Calculated properties

clinoenstatite-type MgGeO3; DFT-r2SCAN; pressure derivative of the highest mode frequency 4.7 cm-1/GPa; Grüneisen constant of the highest-frequency vibration 0.68; γ_min for phonon modes with ω ≥ 50 cm-1 0.04; bulk modulus (K) 124 GPa; vs measured: bulk modulus 131 GPa (high-clinoenstatite, elastic wave velocity)
tetragonal Ba2YCu3O6 (space group P4/mmm); DFT-r2SCAN; pressure derivative of the highest mode frequency 7.1 cm-1/GPa; Grüneisen constant of the highest-frequency vibration 1.07; γ_min for phonon modes with ω ≥ 50 cm-1 0.67; bulk modulus (K) 96 GPa; vs measured: bulk modulus 125 GPa (tetragonal, high-pressure X-ray diffraction)
SiS2 (space group P2_1/c); r2SCAN+rVV10; pressure derivative of the highest mode frequency 1.9 cm-1/GPa; Grüneisen constant of the highest-frequency vibration 0.05; γ_min for phonon modes with ω ≥ 50 cm-1 0.01; bulk modulus (K) 17 GPa
MnPt7 (space group Fm-3m); DFT-r2SCAN; pressure derivative of the highest mode frequency 2.1 cm-1/GPa; Grüneisen constant of the highest-frequency vibration 2.65; γ_min for phonon modes with ω ≥ 50 cm-1 1.7; bulk modulus (K) 249 GPa
SrPtSb (space group P-6m2); r2SCAN+rVV10; pressure derivative of the highest mode frequency 3.3 cm-1/GPa; Grüneisen constant of the highest-frequency vibration 1.06; γ_min for phonon modes with ω ≥ 50 cm-1 1.06; bulk modulus (K) 62 GPa
YbFe4Al8 (space group I4/mmm); DFT-r2SCAN; pressure derivative of the highest mode frequency 5.8 cm-1/GPa; Grüneisen constant of the highest-frequency vibration 1.63; γ_min for phonon modes with ω ≥ 50 cm-1 0.85; bulk modulus (K) 110 GPa
SrRh2B2 (space group Fddd); DFT-r2SCAN; pressure derivative of the highest mode frequency 7.8 cm-1/GPa; Grüneisen constant of the highest-frequency vibration 1.59; γ_min for phonon modes with ω ≥ 50 cm-1 0.38; bulk modulus (K) 151 GPa
HfNb2C3 (space group P-3m1); DFT-r2SCAN; pressure derivative of the highest mode frequency 2.3 cm-1/GPa; Grüneisen constant of the highest-frequency vibration 1.04; γ_min for phonon modes with ω ≥ 50 cm-1 0.55; bulk modulus (K) 288 GPa
Sr2P2S6 (space group P2_1/c); DFT-r2SCAN; pressure derivative of the highest mode frequency 4.5 cm-1/GPa; Grüneisen constant of the highest-frequency vibration 0.24; γ_min for phonon modes with ω ≥ 50 cm-1 0.05; bulk modulus (K) 32 GPa
CrB-type CaSi (space group Cmcm); DFT-r2SCAN; pressure derivative of the highest mode frequency 8.5 cm-1/GPa; Grüneisen constant of the highest-frequency vibration 1.26; γ_min for phonon modes with ω ≥ 50 cm-1 1.03; bulk modulus (K) 57 GPa
LaNi4Si (space group Cmmm); DFT-r2SCAN; pressure derivative of the highest mode frequency 3.1 cm-1/GPa; Grüneisen constant of the highest-frequency vibration 1.24; γ_min for phonon modes with ω ≥ 50 cm-1 1.19; bulk modulus (K) 147 GPa
ilmenite-type MgMnO3; r2SCAN+U; pressure derivative of the highest mode frequency 4.6 cm-1/GPa; Grüneisen constant of the highest-frequency vibration 1.20; γ_min for phonon modes with ω ≥ 50 cm-1 0.96; bulk modulus (K) 181 GPa